First-principles data

At the DFT-PBEsol level, a (102) slab of orthorhombic CeCrN2 in Pnma shows a surface energy of 1.77 J/m2.